wurtzite magnesium sulfide in P6₃mc by GGA-PBEsol => highest longitudinal piezoelectric stress constant 0.69 C m⁻², maximum longitudinal piezoelectric strain coefficient 17.9 pC/N, maximum longitudinal piezoelectric voltage coefficient 221.4 mV m/N, maximum shear piezoelectric coefficient 22.2 pC/N, hydrostatic piezoelectric coefficient dh 2.1 pC/N, maximum thickness-extensional electromechanical coupling k_t² 8.8 %
Na2ZnGeO4 in Pc by r²SCAN => highest longitudinal piezoelectric stress constant 0.95 C m⁻², maximum longitudinal piezoelectric strain coefficient 16.9 pC/N, maximum longitudinal piezoelectric voltage coefficient 206.0 mV m/N, maximum shear piezoelectric coefficient 26.0 pC/N, hydrostatic piezoelectric coefficient dh 3.9 pC/N, maximum thickness-extensional electromechanical coupling k_t² 12.3 %